Calculated properties

Calculations on In2Ti2O7 (C2/m) (-2% biaxial strain in the (001) plane) with CAM-B3LYP+SOC (remark: without LO-TO splitting) yield a maximum zone-center phonon frequency (no LO-TO splitting) of 928 1/cm.
With r2SCAN, we obtain for Co2LaTi2 (Fmmm, no. 69) a unit-cell parameter a of 5.926 Å, a lattice parameter b of 5.933 Å, a c-axis length of 10.02 Å, a calculated density of 6.649 g/cm3, an average nearest-neighbor distance ⟨dNN⟩ of 2.595 Å and an average distance d_avg from Co to the 5 nearest atoms of 2.455 Å.
Calculations on AuGaNSr2 (P4/mmm, no. 123) with r2SCAN yield a DOS near EF (about ±0.2 eV) of 0.472 states/eV per atom, an unscreened plasma energy averaged over polarisation directions of 4.436 eV, an ωp (basal plane) of 4.545 eV, a c-axis unscreened plasma energy of 4.212 eV, an orientationally averaged ρλ figure of merit of 15.90 10⁻¹⁶ Ω m² and a ρ0λ within the basal plane of 14.72 10⁻¹⁶ Ω m².
With PBEsol, we obtain for PtPd5 (P-6m2) (on the lattice of PtAg5) a phonon contribution to the basal-plane electrical resistivity at room temperature of 29.95 μΩ-cm, a c-axis electron-phonon resistivity at room temperature of 43.02 μΩ-cm and a conduction-electron mean free path at room temperature of 2.313 nm.
Calculations on AgInSn (P2/m, no. 10) with PBEsol (remark: without LO-TO splitting) yield a maximum zone-center phonon frequency (no LO-TO splitting) of 142 1/cm.
With optB88-vdW, we obtain for AuCaSnZn2 (I4mm, no. 107) a volume of 21.9 Å³ per atom.
With LDA, we obtain for Ge3Si2Sn (Cm, no. 8) (under biaxial strain of +2% in the (001) plane, other dimensions fixed) (remark: doubtful: the gap is so narrow that the bands may be crossed or inverted) a calculated bandgap of 0.08 eV.
With r2SCAN, we obtain for AlB7N8 (P3m1, no. 156) (+0.5% isotropic strain within the (0001) plane) a unit-cell parameter a of 2.633 Å, a c-axis length of 17.35 Å, a calculated density of 3.423 g/cm3, an average nearest-neighbor distance ⟨dNN⟩ of 1.574 Å, a minimum distance from B to its nearest neighbors of 1.532 Å and a longest B bond length in the first coordination shell of 1.611 Å.
Calculations on AgRbS (P63/mmc, no. 194) with GAM yield a formation enthalpy of -0.54 eV/atom.
With LDA, we obtain for Ba2GeO6Si (P21, no. 4) (remark: doubtful: it includes the strain energy of another functional's geometry) a formation enthalpy of -2.95 eV/atom.
Calculations on PbSSe2Sn2 (P-3m1, no. 164) with LAK (remark: doubtful: it includes the strain energy of another functional's geometry) yield a formation enthalpy of -0.42 eV/atom.
Calculations on AuK5Sb2 (R-3m, no. 166) with PBEsol (remark: doubtful) yield a one-third of the trace of the high-frequency dielectric tensor of 7.016 and a direction-averaged n(0) of 2.649.
With PET-OMat-S (machine-learned potential), we obtain for InGa3N3As (Cm) (+3% biaxial strain in the (010) plane) (remark: without LO-TO splitting) a maximum zone-center phonon frequency (no LO-TO splitting) of 537 1/cm.
Calculations on Pb2S2SnTe (P-3m1, no. 164) with PBEsol yield an elastic stiffness c44 of 49.05 GPa, a polycrystalline Poisson's ratio ν (Hill average) of 0.259, a polycrystalline longitudinal elastic wave velocity vl of 3.586 km s⁻¹, an aggregate shear-wave velocity VS of 2.046 km s⁻¹ and a Debye temperature derived from elastic moduli of 224.7 K.
Calculations on Ga2NiSe4 (I-4, no. 82) with HSE06 yield a maximum atom-resolved spin moment of 1.460 μB.
Calculations on HgMg3O4 (P-6m2, no. 187) with BEEF-vdW yield a softest optical mode frequency at q = 0 (negative if unstable) of -194.3 1/cm.
With HSEsol, we obtain for HfP2Rh2Zr (R3m, no. 160) a calculated smallest direct gap of 2.004 eV.
With PBEsol+DMFT, we obtain for AlTiZn (P-6m2, no. 187) a long-time d-shell moment in the paramagnet (maximum over sites) of 0.172 μB, a maximum equal-time d-shell moment of 1.715 μB and a ratio of the quasiparticle effective mass to the band mass of 1.205.
With r2SCAN, we obtain for Ba4BiO10Sb3 (P1, no. 1) a volume of 18.4 Å³ per atom.
With r2SCAN+rVV10, we obtain for HfSnPtSe6 (P312) an electron effective mass of 0.64 m_0.
Calculations on MnPt2Ta (Fmmm, no. 69) with r2SCAN yield a volume of 15.2 Å³ per atom.
With r2SCAN+SOC, we obtain for Mo5TaZr2 (I4/mmm, no. 139) a DOS near EF (about ±0.2 eV) of 0.860 states/eV per atom.
Calculations on Pb6S3Se2Te (P3m1, no. 156) with PBEsol yield a volume of 34.3 Å³ per atom.
Calculations on CN2TaZr2 (I4mm, no. 107) with PET-OMAD-S (machine-learned potential) yield a G_Hill of 140.1 GPa, a Hill-averaged Young's modulus of 355.2 GPa, an elastic stiffness c11 of 420.5 GPa, an elastic stiffness c12 of 235.8 GPa, an elastic stiffness c13 of 111.5 GPa and an elastic stiffness c33 of 533.0 GPa.
Calculations on Mg3N2 (P63/mmc, no. 194) with r2SCAN yield a unit-cell parameter a of 3.454 Å, a c-axis length of 12.06 Å, a calculated density of 2.689 g/cm3 and an average nearest-neighbor distance ⟨dNN⟩ of 2.064 Å. As measured, Mg3N2 (cubic, Ia-3) has a density of 2.71 g/cm³ (298 K).
Calculations on MgO2Sr (P4/nmm, no. 129) with PBEsol yield a total (electronic + ionic) dielectric constant of 21.8.
With HSE06, we obtain for As2Cu3Mo (P-4m2, no. 115) a calculated bandgap of 0.00 eV.
Calculations on MgPt2 (P-62m, no. 189) with PBEsol yield a volume of 15.2 Å³ per atom.
With r2SCAN, we obtain for Cd2HgSeTe2 (Imm2, no. 44) a harmonic mean of the directional hole effective masses of 0.143 m_0.
With LAK, we obtain for L12 Pd3V (remark: not the ground state) a DOS near EF (about ±0.2 eV) of 1.212 states/eV per atom, a mean magnitude of the group velocity on the Fermi surface of 2.577 10⁵ m/s, a spin polarization near EF of 77.25 % and a maximum atom-resolved spin moment of 1.739 μB.
Calculations on W2VC2Si (Cm) with HSE06 yield a DOS near EF (about ±0.2 eV) of 0.420 states/eV per atom.
Calculations on Sr2BiSb2 (Immm) (on the lattice of Ba2BiSb2) with r2SCAN yield a DOS near EF (about ±0.2 eV) of 0.404 states/eV per atom.